OH-terminated amorphous HfO2 (6.7 OH nm⁻²), intact adsorbed HNEtMe, surface coverage 0.84 nm⁻²; r²SCAN on r²SCAN+rVV10 geometries (remark: one small patch, and a learned potential made the glass); vacuum level with the adsorbate relative to that of the adsorbate-free surface: -0.41 eV